Crystal; Symmetry; Case; Functional; Remark; E_vac − E_CBM [eV]
NaHoGeO4; Pnma; (110) surface, ending in 2 O over GeO2, from the bulk band edges; HSE; 4f levels left out; 2.2
aluminum chromium selenide (AlCr5Se8); F-43m, No. 216; (111) surface plane, terminated by a half-occupied layer of Cr over Al, from the bulk band edges; r²SCAN; -; 4.5
C8H8DyNO9; P-1, No. 2; (100) surface plane, terminated by H (out of HO) over H, H, O (out of HO) and CH, from the bulk band edges; HSE; 4f levels left out; 2.3
Sr2CuAgAs2; P-6m2; (0001) surface, ending in half a plane of Sr over AgAs, from the bulk band edges; r²SCAN; The ionisation energy lies outside the usual range, so it may be wrong; 1.3